Formula, Symmetry, Functional, Remark, Energy of mixing from NaIn2GaF6 and NaK2GaF6 in the Fm-3m structure [meV/atom]
GaInKNaF6, "F-43m, cubic", optB88-vdW, doubtful: the cell and its end members may not have kept one structure, 1.090